Simulation summary

- Sr5Cr2V3O14 (P1): PBE+U lattice constant a 5.688 Å, lattice constant b 5.707 Å, lattice constant c 11.83 Å
- MoN2Nb (P6_3/mmc, No. 194), +1.6% uniaxial strain along [0001]: vdW-DF-cx density of states within about 0.2 eV of the Fermi level 0.346 states/eV per atom
- BaO6Ti3 (P4/mmm, No. 123): DFT-PBEsol net moment 0.2 μB/atom
- pyrophanite (MnTiO3) (R-3): AM05 mean electron mass 2.29 m_e
- B2C2CuLi (Imm2, No. 44), +1.6% uniaxial strain along [001], other dimensions held: DFT-PBEsol mean distance to the nearest neighbour 1.758 Å, shortest distance from B to its first shell of neighbours 1.591 Å, longest distance from B to its first shell of neighbours 1.622 Å
- NbS4W (P-6m2, No. 187), +1% uniaxial strain along [11-20]: GFN1-xTB (tight binding) volume 17 Å³/atom
- MoSi4TaTi2 (Pmm2, No. 25): PET-OMAD-S (machine-learned potential) shear modulus (Hill average) 60.31 GPa, Young's modulus (Hill average) 161.2 GPa, Poisson's ratio (Hill average) 0.337, longitudinal speed of sound in a polycrystal 5.970 km/s, transverse speed of sound in a polycrystal 2.964 km/s, elastic Debye temperature 404.6 K
- SiTa2 (Fm-3m, No. 225): rev-vdW-DF2 (remark: without LO-TO splitting) top optical phonon 359 cm-1
- CsI (Fm-3m), +1% biaxial strain in the (111) plane: GLLB-SC computed band gap 7.5 eV; vs experiment: unstrained CsI (phase not stated): band gap = 6.2 eV (Tl-activated, approximate)
- ThCr2Si2-type As2LaPd2, +2% biaxial strain in the (001) plane: DFT-PBE volume 20 Å³/atom
- Co4Fe3Pt5 (Pmmm, No. 47): MACE-MPA-0 (machine-learned potential) (remark: without LO-TO splitting) top optical phonon 218 cm-1
- C2Na2Pd (P-3m1, No. 164): PET-OMAD-S (machine-learned potential) shear modulus (Hill average) 21.86 GPa, Young's modulus (Hill average) 57.07 GPa, elastic constant C11 48.20 GPa, elastic constant C12 21.73 GPa, elastic constant C13 16.64 GPa, elastic constant C33 365.4 GPa